B2 TiRu (space group No. 221), Nb substituting for Ru (Nb_{Ru}), 12.5% Nb / HSE / density of states within about 0.4 eV of the Fermi level: 0.495 states/eV per atom
Ni3Al2 (space group No. 43), Co substituting for Ni (Co_{Ni}) (site 1 of 2), 1 in 18 / BEEF-vdW / density of states within about 0.4 eV of the Fermi level: 0.673 states/eV per atom
Mn6IrCo (space group P-6m2), neutral Co-on-Mn antisite (site 2 of 2), 24-atom cell / optB88-vdW / density of states within about 0.4 eV of the Fermi level: 1.111 states/eV per atom
TaW3Mo4 (space group No. 47) / r²SCAN+SOC / density of states within about 0.4 eV of the Fermi level: 0.430 states/eV per atom